Formula & Symmetry & System & Theory & V/N [A^3/atom] \\
\hline
Fr3CsPt2H4 & Amm2 & - & DFT (PBEsol) & 25.7 \\
O3-TiNaO₂ & R3̄m & - & SevenNet-0 (machine-learned potential) & 10.9 \\
orthorhombic GaIn₂Co₆Cr₃ & Immm & - & DFT (PBEsol) & 12.2 \\
monoclinic ScBi₂O₄F & C2/m & - & DFT (PBEsol) & 13.4 \\
Mg4GeSe5 & I4/m & - & HISS & 20.8 \\
Rb2PdH6 & Fm-3m & +0.8% uniaxial strain along [110] & DFT (PBEsol) & 16.8 \\
HfPdZn2 & P4/mmm & - & rev-vdW-DF2 & 16.3 \\
orthorhombic OsTi₃ & Immm & - & SCAN+rVV10 & 15.5 \\
CuAg & I41/amd & - & HSE12s & 15.2 \\
SnGe3 & P-4m2 & +1% biaxial strain in the (001) plane & DFT-LDA & 25.9 \\
rhombohedral In₇P₅Sb₂ & R3m & - & r2SCAN+D4 & 28.0 \\
tetragonal HfYSb & I4/mmm & - & SevenNet-0 (machine-learned potential) & 25.1 \\
Ru2Al3 & I4/mmm & - & r2SCAN meta-GGA & 13.5 \\
monoclinic HfMg₂O₄ & C2/m & - & DFT (PBEsol) & 12.8 \\
tetragonal Ag₂PdLiZr₈ & I4/mmm & - & DFT (PBEsol) & 20.1 \\
rhombohedral ordered PbSnS₁.₅Se₀.₅ & R3̄m & -4.5% uniaxial strain along [0001] & r2SCAN+rVV10 & 25.5 \\
rhombohedral Ag₂CuSr₃As₃ & R32 & at 6 GPa & PET-OMat-S (machine-learned potential) & 22.5 \\
rhombohedral ordered Sn₁.₅GeSi₀.₅N₄ & R3m & at 1.5 GPa & DFT (PBEsol) & 11.2 \\
orthorhombic TiMo₂Si₃ & Amm2 & -1.5% uniaxial strain along [010] & DFT (PBEsol) & 13.9 \\
tetragonal Al₂VHf & I4/mmm & - & HISS & 16.4 \\
cubic GaNiPdHf & F4̄3m & - & MACE-MPA-0 (machine-learned potential) & 15.4 \\
tetragonal In₂Ru₄Lu₃Y₃ & I4/mmm & - & r2SCAN meta-GGA & 21.2 \\
tetragonal ordered HgGe₀.₅Si₀.₅As₂ & I4̄ & - & AM05 & 24.8 \\
WRuAl2 & Cmcm & - & DFT (PBEsol) & 14.3 \\